Computed values

Task: estimate the GGA-PBE result for Gd2CuO4 (space group I4/mmm, tetragonal) (-3% (001) biaxial strain).
Answer: lattice constant a 3.795 Å, length of lattice vector c 12.17 Å, calculated density 8.379 g/cm^3, mean NN distance 2.103 Å, min. Cu–1NN distance 1.897 Å and longest Cu bond length in the first coordination shell 1.897 Å
As measured, unstrained Gd2CuO4 (tetragonal, I4/mmm) has a = 3.89, c = 11.85 Å.

Task: estimate the GGA-PBE result for Ag6STeI2 (space group C2, monoclinic).
Answer: lattice constant a 7.144 Å, b 7.373 Å, length of lattice vector c 10.21 Å, calculated density 6.552 g/cm^3, mean NN distance 2.688 Å and β angle of the conventional unit cell 91.43 °

Q: What does r²SCAN give for Ba2TiTaO6 (space group P4/mmm, tetragonal) (+2.4% [001] uniaxial strain)?
A: The lattice constant a is 4.031 Å, the length of lattice vector c is 8.317 Å, the calculated density is 7.366 g/cm^3, the mean NN distance is 2.178 Å, the min. O–1NN distance is 2.016 Å and the longest O bond length in the first coordination shell is 2.128 Å.

Q: What does GGA-PBE give for Sm3Co2Sn7 (space group Cmmm, orthorhombic)?
A: The lattice constant a is 4.585 Å, the b is 27.39 Å and the length of lattice vector c is 4.563 Å.

Q: What does PBE+U give for KNiZr2F11 (space group P-1, triclinic)?
A: The lattice constant a is 5.619 Å, the b is 5.762 Å and the length of lattice vector c is 7.798 Å.

Q: What does GGA-PBE give for TmMnCu12 (space group Fm-3c, cubic)?
A: The lattice constant a is 11.56 Å.

Task: estimate the GGA-PBEsol result for Pb2ZrTiO6 (space group Amm2) (-1% uniaxial strain along [100]).
Answer: lattice constant a 3.976 Å, b 8.007 Å, length of lattice vector c 8.458 Å, calculated density 8.012 g/cm^3, mean NN distance 2.033 Å and min. Pb–1NN distance 2.446 Å

Q: What does GGA-PBEsol give for NaCuTiN2 (space group P-4m2, tetragonal)?
A: The lattice constant a is 3.533 Å, the length of lattice vector c is 5.517 Å, the calculated density is 3.916 g/cm^3 and the mean NN distance is 2.110 Å.